| crystal | symmetry | theory | refractive index at 589 nm with excitons |
|---|---|---|---|
| tetragonal sodium lithium selenide (NaLiSe) | P4/nmm | HSE06+BSE | 2.460 |